## AgCuCdSnSe4 (space group I-4, #82)
r²SCAN+rVV10 results
bulk modulus: 58 GPa

## Sc4O4SeS2 (space group Amm2), (100) surface
r2SCAN results
surface energy: 0.90 J/m²

## Cd2ZnSe2S (space group Cmc2_1, #36)
HSE06 results
calculated band gap: 2.03 eV

## L10 MnPt
r2SCAN results
formation energy: -0.76 eV per atom

## TiIn3 (space group I4/mmm, #139)
r2SCAN results
formation energy: -0.13 eV per atom

## TiPd2 (space group I4/mmm, #139)
r2SCAN results
formation energy: -0.65 eV per atom

## Mg2ZrSn (space group P4/nmm, #129)
r2SCAN results
formation energy: -0.11 eV per atom

## Mg2CdSe3 (space group Cmc2_1, #36)
HSEsol, of the electrons alone, at long wavelengths results
birefringence: 0.021
refractive index: 2.186

## pyrite-type SnO2 (space group Pa-3)
HSE06 results
magnetic moment: 0.00 μB per atom

## VFe3Si2 (space group P-3m1, #164)
r²SCAN+DMFT at 600 K with a fixed double counting results
remark: with mostly assumed scattering
paramagnet's electronic thermal conductivity at 600 K by DMFT: 5.7 W/(m K)

## SrIrIn4 (space group Pmma)
r2SCAN results
density: 8.44 g/cm³
energy above competing phases: -23 meV/atom
cohesive energy: 3.57 eV/atom
states at Fermi level: 0.23 per eV per atom

## ZnInON (space group Pmc2_1, #26)
r2SCAN results
shear modulus: 45 GPa
Young's modulus: 122 GPa